With r2SCAN+rVV10, we obtain for a gain peak (mostly the antisymmetric C-H stretch of CH3 bonded to Si) in the infrared difference spectrum (after less before, reacting groups only, field normal to the surface, 20 cm-1 line width) of the step SiH3CH3(g) → SiH2CH3* + H* (at two bonded surface atoms (bare Si and bare Si)) on otherwise H-covered Si(110) (1.3 nm² cell) (remark: not checked against measurements; this method's intensities are noisy on Si and Ge, and weak ones by twofold or more; the product may have lower forms) an IR intensity gained per cell (single-line equivalent at equal height) of 2.8 km/mol.